Calculated properties

compound  symmetry  system  theory  remark  result
trigonal Fe7Nb4Ge  No. 164  -  r2SCAN  -  shear modulus 91 GPa; Young's modulus 233 GPa
rhombohedral CdSrCs2I6  No. 146  -  r2SCAN+rVV10  -  bulk modulus 9 GPa
Ta6Re4Au  I4/mmm  (001) surface  r2SCAN  -  surface energy 2.04 J/m²
Ni3Mo2N4  C2/m  -  r2SCAN  -  volume 9.7 Å³ per atom
monoclinic Ta2MgO5  No. 13  -  r2SCAN  -  density 8.61 g/cm³; energy above competing phases 16 meV/atom; cohesive energy 6.94 eV/atom
(10-12)-oriented trigonal MnCr2 surface  No. 164  -  r2SCAN+rVV10  -  work function 3.99 eV
tetragonal Dy2Eu3Si3  No. 87  -  r2SCAN  4f moments left out  net moment 0.00 μB per atom
(1 0 3)-oriented tetragonal Cu2Mn surface  No. 139  -  r2SCAN  -  work function 4.36 eV
monoclinic FeLi2F4  No. 14  -  r2SCAN+U  -  shear modulus 42 GPa; Young's modulus 109 GPa
(3 3 1)-oriented cubic Ir16Sc6Si7 surface  No. 225  -  r2SCAN  -  surface energy 2.10 J/m²
monoclinic Al2Zn2O5  No. 4  -  r2SCAN  -  density 4.84 g/cm³; energy above competing phases 82 meV/atom; cohesive energy 5.24 eV/atom
orthorhombic Ta2Hf3Mg2N8H2  No. 69  -  r2SCAN  -  shear strain at the peak stress 30 %; ideal shear strength of the (001) planes along a 35.5 GPa
tetragonal V3YSr8O16  No. 87  -  r2SCAN+U  -  largest atomic moment 0.77 μB; magnetisation 0.00 T; lead of parallel spins over the best other order -63 meV per magnetic atom
ZnCr2ZrSe6  Imma  -  r2SCAN+rVV10  -  net moment 0.30 μB per atom
monoclinic PtLi2S3  No. 12  -  r2SCANh  -  energy of formation -0.96 eV per atom
monoclinic OsTm4NdTe4  No. 8  -  r2SCAN+rVV10  -  volume 28.6 Å³ per atom